Simulation summary

At the PET-OMat-S (machine-learned potential) level, SrIr5 in P6/mmm shows a volume of 18.2 Å³ per atom.